Calculated properties

PBEsol ΔSCF on r2SCAN+rVV10 geometries predicts that a surface Ta atom (bonded to H and 3 N, and to C of the adsorbate; level with the adsorbate-free surface's top heavy atom) beside reacted SiMe3(NMe2) (split into C4H12NSi (on Ta), CH2 (on Ta) and H (on Ta)) on bare θ-TaN(0001), ending in Ta (coverage 1.12 per nm²) (remark: its lab check passed, but had no case like this; the surface is metastable, as it has a lower form; other products may be lower) has a core-level Ta 4f7/2 binding-energy shift (relative to the substrate's own line) of -0.58 eV.